Calculated properties

(111)-oriented copper with 1.5 × 10¹⁴ sulfur atoms/cm² added to its bare surface, recoil ejection of S from the surface, kick along the outward normal to the S atom, which has 3 S-Cu bonds to the surface and is outermost, 0.66 nm² cell at 0 K, one trajectory after a recoil of 5.005 eV by r2SCAN molecular dynamics => rise of the S (at 9.82 fs) 0.52 Å, rise of the S (at 22.25 fs) 1.04 Å, rise of the S (at 39.49 fs) 1.57 Å, rise of the S (at 63.18 fs) 2.08 Å, rise of the S (at 92.91 fs) 2.52 Å